Simulation summary

Li2Ga2SiGe in P-4m2, neutral Si vacancy, 24-atom cell, from the pure elements by r²SCAN => defect formation enthalpy ΔHf 1.70 eV
ZnCdIn4O8 in No. 216, neutral In vacancy (V_{In}), 28-atom supercell, elemental reference states by LDA (remark: doubtful: it includes the strain energy of another functional's geometry) => defect formation enthalpy ΔHf 9.15 eV
W3MoO12 in No. 25, neutral O vacancy (V_{O}) (site 1 of 5), 32-atom supercell, elemental reference states by PBE => defect formation enthalpy ΔHf 3.05 eV
MgZnO2 in R3m, neutral O vacancy (next to 3 Mg and 1 Zn), 28-atom cell, from the pure elements by PBEsol+D3(BJ) => defect formation enthalpy ΔHf 5.75 eV
SnGeSi in No. 156, neutral Si vacancy (V_{Si}) (next to 4 Sn), 24-atom supercell, elemental reference states by PBEsol => defect formation enthalpy ΔHf 1.38 eV
Hf2ZrCN2 in No. 139, neutral Zr vacancy (V_{Zr}), 30-atom supercell, elemental reference states by r²SCAN (remark: doubtful: it includes the strain energy of another functional's geometry) => defect formation enthalpy ΔHf 5.43 eV
SrPbTi2O6 in No. 38, neutral interstitial O (O_{i}), 30-atom supercell, elemental reference states by PBE (remark: doubtful: it includes the strain energy of another functional's geometry) => defect formation enthalpy ΔHf 1.91 eV
CdHg4S5 in No. 119, neutral interstitial Hg (Hg_{i}), 30-atom supercell, elemental reference states by MACE-MPA-0+D3(BJ) (machine-learned potential) => defect formation enthalpy ΔHf 1.68 eV